Simulation summary

HfO2 in Pca21, Si on Hf's site next to Zr on Hf's site, charge -1, spin 1/2, about C1 symmetry, nucleus: O with 1 Si at 1.69 Å, 1 Hf at 2.08 Å and 1 Zr at 2.26 Å, 1.69 Å from the atom with the most spin
functional: r2SCAN on HSE06 geometries
remark: the electron may be partly the host's own
eQV_zz/h at the ¹⁷O nucleus: -3.45 MHz
atomic spin population (Voronoi partitioning): 0.036 electrons

hafnon (hafnium orthosilicate), Cu replacing Hf (Cu_Hf), charge +1, spin 2, about C1 symmetry, nucleus: O with 1 Si at 1.63 Å, 1 Cu at 1.97 Å and 1 Hf at 2.28 Å, 1.97 Å from the atom with the most spin
functional: HSE06
remark: a lower, rearranged state exists; the sign means little, as η is near 1
eQV_zz/h at the ¹⁷O nucleus: 4.80 MHz
η_EFG: 0.90

rutile germania, defect pair of a missing Ge atom and Si replacing Ge (v_Ge–Si_Ge), charge -2, spin 1, about C1 symmetry, nucleus: O with 2 Ge at 1.77 to 1.78 Å, 2.91 Å from the atom with the most spin
functional: DD-PBE0 on HSE06 geometries
remark: the sign means little, as η is near 1
eQV_zz/h at the ¹⁷O nucleus: -6.87 MHz

α-aluminum oxide in R-3c, defect pair of N replacing O and Ge replacing Al (N_O–Ge_Al), charge -1, spin 1/2, about C1 symmetry, nucleus: O with 3 Al at 1.79 to 1.91 Å, 2.39 Å from the atom with the most spin
functional: r2SCAN on HSE06 geometries
remark: this charge is never the stable one
eQV_zz/h at the ¹⁷O nucleus: 2.55 MHz
atomic spin population (Voronoi partitioning): 0.097 electrons

B1 magnesia, Zr replacing Mg (Zr_Mg), charge 0, spin 1, about D4h symmetry, nucleus: O with 6 Mg at 2.10 to 2.11 Å, 3.64 Å from the atom with the most spin, mean of 8 alike
functional: r2SCAN on HSE06 geometries
eQV_zz/h at the ¹⁷O nucleus: 0.04 MHz
atomic spin population (Voronoi partitioning): 0.003 electrons

zirconium orthosilicate (ZrSiO4) in I41/amd, La replacing Zr (La_Zr), charge +1, spin 1, about C1 symmetry, nucleus: O with 1 Si at 1.66 Å and 2 Zr at 2.23 to 2.29 Å, 5.67 Å from the atom with the most spin
functional: r2SCAN on HSE06 geometries
remark: the defect's images may have set the spin's place; the sign means little, as η is near 1
eQV_zz/h at the ¹⁷O nucleus: -3.21 MHz

rutile titania, defect pair of F replacing O and Al replacing Ti (F_O–Al_Ti), charge +1, spin 1/2, about C1 symmetry, nucleus: O with 2 Ti at 1.90 to 1.99 Å and 1 Al at 1.92 Å, 2.67 Å from the atom with the most spin
functional: PBEsol on HSE06 geometries
remark: the sign means little, as η is near 1
eQV_zz/h at the ¹⁷O nucleus: 1.16 MHz

HfZrO4 in Pc, W on Hf's site, polar orthorhombic phase, Hf and Zr in alternate (001) planes, charge -2, spin 1, about C1 symmetry, nucleus: O with 2 Zr at 2.12 to 2.24 Å, 1 W at 2.18 Å and 1 Hf at 2.24 Å, 2.18 Å from the atom with the most spin
functional: PBEsol on HSE06 geometries
remark: this charge is never the stable one; the sign means little, as η is near 1
eQV_zz/h at the ¹⁷O nucleus: 1.33 MHz

β-Ga2O3 in C2/m, Li on Ga's site next to Zr on Ga's site, charge +1, spin 1, on the Ga site with 4 O at a mean 1.84 Å and the Ga site with 6 O at a mean 2.00 Å, about C1 symmetry, nucleus: O with 3 Ga at 1.86 to 2.00 Å, 4.95 Å from the atom with the most spin
functional: r2SCAN on HSE06 geometries
eQV_zz/h at the ¹⁷O nucleus: 3.16 MHz
atomic spin population (Voronoi partitioning): 0.151 electrons